First-principles data

PBEsol predicts that Al5PSb4 (R3m) (remark: doubtful: the gap is so narrow that the bands may be inverted) has a conduction-band effective mass of 0.13 m_0.
PBEsol+D3 gives SrCa4MgS6 (C2/m) (remark: doubtful) a conduction-band effective mass of 0.41 m_0.
HSE06 gives NaAg2AlH6 (Fm-3m) a conduction-band effective mass of 0.49 m_0.
PBEsol predicts that PbSn4O9 (C2) has a conduction-band effective mass of 1.65 m_0.
LDA gives Cs2LiRhF6 (Fm-3m) a conduction-band effective mass of 2.50 m_0.
PBEsol predicts that LiCuS (Cmcm) has a conduction-band effective mass of 0.18 m_0.
rev-vdW-DF2 gives bismuth sulfide bromide (Pnma) (on the lattice of BiSI) a conduction-band effective mass of 0.41 m_0.
rev-vdW-DF2 predicts that Hf2SnSSe5 (P3m1) (-1% biaxial strain in the (0001) plane) (remark: doubtful: the gap is so narrow that the bands may be inverted) has a conduction-band effective mass of 0.39 m_0.
GFN1-xTB (tight binding) predicts that AlB4N5 (I-4) (+3% uniaxial strain along [001], other dimensions held) has a conduction-band effective mass of 1.68 m_0.
r²SCAN+rVV10 gives Pb3CdSSe3 (Imm2) (+2% uniaxial strain along [100]) (remark: doubtful) a conduction-band effective mass of 0.18 m_0.
r²SCAN gives RbVN2 (Fd-3m) a conduction-band effective mass of 0.25 m_0.
rev-vdW-DF2 predicts that tetrachlorosilane (I-43m) (at 1 GPa) has a conduction-band effective mass of 0.72 m_0.
HSE06 predicts that CaMg5As4 (P-3m1) (+2% biaxial strain in the (0001) plane) has a conduction-band effective mass of 0.35 m_0.
N12 predicts that SiCl2F3I (Cmce) (at 0.5 GPa) has a conduction-band effective mass of 1.79 m_0.
r²SCAN+SOC predicts that RbAu2PSe4 (I222) (+2.25% biaxial strain in the (001) plane) (remark: doubtful) has a conduction-band effective mass of 0.90 m_0.
r²SCAN predicts that ilmenite-type MgGeO3 (R-3) (-1.5% uniaxial strain along [1-100]) has a conduction-band effective mass of 0.36 m_0.